First-principles data

crystal; method; remark; relative energy of substitutional Cl, referenced to the most stable Cl state there [eV]; energy of substitutional Cl paired with an Ir-site vacancy, relative to the lowest-energy Cl state there [eV]
migration of Cl atoms through the bulk iridium lattice; RPBE+D4; the same calculation in r2SCAN missed its lab check; 0.00; 0.78